Calculated properties

Crystal  Symmetry  Case  Theory  Remark  Result
AlN  P6₃mc  ordered alloy with Si on 1 of 8 N sites, B4 parent lattice, cell formula Al₈N₇Si, cell symmetry P3m1, total charge 0  RPBE  may be of another magnetic state  mean lattice constant a (of the host's cell) 3.245 Å; mean lattice constant c (of the host's cell) 5.273 Å
W  Im3̄m  ordered alloy with Ta on 1 of 16 W sites, charge-neutral W₁₅Ta cell with Pm-3m symmetry  RPBE  -  mean lattice constant a (of the host's cell) 3.203 Å